DFT results

Formula & Symmetry & Functional & Elastic constant C11 [GPa] & Elastic constant C12 [GPa] & Elastic constant C13 [GPa] & Elastic constant C33 [GPa] & Elastic constant C44 [GPa] & Elastic constant C66 [GPa] \\
\hline
Sn2Ru2BaB & P4/mmm, no. 123 & r2SCAN meta-GGA & 249 & 68.3 & 49.0 & 52.2 & 62.2 & 86.9 \\